DFT results

Calculations on a 2D sheet of yttrium sesquiselenide with vdW-DF-cx yield a calculated VBM–CBM gap of 2.1 eV.

Calculations on Cu₂Ag₂OS (Cmm2) (under uniaxial strain of -3% in the [100] direction) with B3LYP yield a calculated VBM–CBM gap of 2.1 eV.

With DFT-HSE06, we obtain for Cu₄OS (P4̄3m) (under uniaxial strain of -2% in the [111] direction) a calculated VBM–CBM gap of 2.4 eV.

With DFT-PBEsol, we obtain for HfZrN (Cmmm) (at 4 GPa) a calculated VBM–CBM gap of 0.0 eV.

With r2SCAN+rVV10, we obtain for W₂SSeTe₂ (P3m1) (at 1 gigapascals) a calculated VBM–CBM gap of 0.7 eV.

With rev-vdW-DF2, we obtain for pyrochlore indium digermanate a calculated VBM–CBM gap of 1.3 eV. Experimentally, In2Ge2O7 (C2/m) has a band gap of 4.43 eV.

With DFT-PBE, we obtain for Al₇Pt₂Nb₃ (Fmmm) (using the Nb₃Ni₂Al₇ cell parameters) a calculated VBM–CBM gap of 0.0 eV.

Calculations on bismuth oxyselenide (I4/mmm) ((001) biaxial strain, ε = +1.6%) with RPBE yield a calculated VBM–CBM gap of 0.4 eV.

Calculations on WVO₅ (I4mm) (using the SnWO₅ cell parameters) with DFT-r2SCAN yield a calculated VBM–CBM gap of 0.0 eV.

With DFT-PBE, we obtain for Zn₃Zr (I4/mmm) a calculated VBM–CBM gap of 0.0 eV.

With r2SCANh, we obtain for GaInO₃ (R3c) a calculated VBM–CBM gap of 3.2 eV. When GaInO3 (β-Ga2O3 type, C2/m) is measured, the band gap is 3.3 eV (approximate).

With DFT-HSE06, we obtain for Sn₂HgCdS₄ (P3m1) a calculated VBM–CBM gap of 0.0 eV.

With HSE06@PBE, we obtain for silicon dioxide (P6₂22) ((101̄0) biaxial strain, ε = -2.4%) a calculated VBM–CBM gap of 7.4 eV. When unstrained SiO2 (phase not stated) is measured, the band gap is 9.0 eV (300 K).

Calculations on Hg₂CdSe₃ (Cm) with DFT-HSE06 yield a calculated VBM–CBM gap of 0.4 eV.

Calculations on delta-Pd2Al3 (P-3m1) (-3% biaxial strain in the (11-20) plane) with DFT-PBEsol yield a calculated VBM–CBM gap of 0.0 eV.

With DFT-HSE06, we obtain for cubic strontium titanium oxide (Pm3̄m) ((001) biaxial strain, ε = -0.5%) a calculated VBM–CBM gap of 3.2 eV. In experiments on unstrained SrTiO3 (cubic perovskite, Pm-3m), the band gap is 3.2 eV.

With HSE06@PBE, we obtain for Au₂BaSe₄ (I4₁/a) a calculated VBM–CBM gap of 1.0 eV.

Calculations on germanium(IV) sulfide (P4₂/nmc) ((001) biaxial strain, ε = -4.5%) with GW (G0W0 from PBE) yield a calculated VBM–CBM gap of 2.5 eV. Measurements on unstrained GeS2 (amorphous) find an optical gap of 3.07 eV (298 K, Tauc gap).

Calculations on Al₄N₃P (Pm) ((001) biaxial strain, ε_∥ = +1.5%, ε_⊥ = 0) with HSE06@PBE yield a calculated VBM–CBM gap of 1.4 eV.

Calculations on Al₂ScB₅P₈ (Cm) with DFT-PBEsol yield a calculated VBM–CBM gap of 0.3 eV.

Calculations on Ge₂Bi₂Te₅ (Cm) with DFT-PBE yield a calculated VBM–CBM gap of 0.3 eV.

With WC, we obtain for TiAgCo₂ (P6̄m2) a calculated VBM–CBM gap of 0.0 eV.

Calculations on SnHfS₂Se₂ (P3m1) ((0001) biaxial strain, ε = -1.5%) with PBEsol0 yield a calculated VBM–CBM gap of 1.9 eV.

Calculations on delafossite copper(I) aluminate (R3̄m) with DFT-HSE06 yield a calculated VBM–CBM gap of 3.5 eV.